Simulation summary

crystal	case	theory	remark	per-cell infrared absorption intensity for light polarized normal to the surface [km/mol]
Q³ α-cristobalite SiO2(101) surface (4.9 SiOH nm⁻²)	band of the antisymmetric Si-O stretch of O bonded to two Si (one mode per cell) at the reacting site after the step O-SiMe3* + SiCl4 → O-SiCl3* + SiMe3Cl (earlier: SiMe3(NMe2) binds at O-H and loses NMe2 as HNMe2), 1.6 nm² supercell	r2SCAN+rVV10	not checked against measurements; the product may have lower forms	380